Simulation summary

Task: estimate the DFT (r2SCAN) result for NaI (Fm-3m).
Answer: low-frequency dielectric constant 7
In the lab, NaI (Fm-3m) shows a static permittivity of 7.28 (NaCl type).

Q: What does DFT-PBEsol give for K4AgAuAs2 (No. 12) (remark: doubtful)?
A: The low-frequency dielectric constant is 13.

Q: What does DFT-PBEsol give for rhombohedral LaAlO3 (R-3c)?
A: The low-frequency dielectric constant is 27.
When it is measured, the static permittivity is 23.4 (perovskite, at microwave frequency).

Q: What does DFT-PBEsol give for ordered Si2.5Ge0.5N4 (No. 82)?
A: The low-frequency dielectric constant is 10.